LAK on r2SCAN geometries gives an O atom (bonded to 1 In, 1 Ga and 1 Zn; 2.75 Å from the defect) at an O vacancy holding one H (charge -1; as H on metal; the missing O was bonded to 1 Ga and 2 Zn; nearest metals Zn at 1.9 Å, Ga at 2.0 Å, Zn at 2.1 Å, Ga at 2.6 Å and Zn at 2.9 Å) in glassy InGaZnO4 (remark: such values missed their lab check; a learned potential made the glass; metals trap two of the electrons, and in HSE06 such forms are almost never as stable as charge +1; includes a lasting rearrangement of the glass) an oxygen-17 quadrupolar coupling C_Q of 3.19 MHz.